* tetragonal NbTi4N5(1 0 0) surface (space group I4/m), d_slab = 6.8 Å: r2SCAN meta-GGA (remark: doubtful: it includes the strain energy of another functional's geometry) surface energy 1.99 J/m2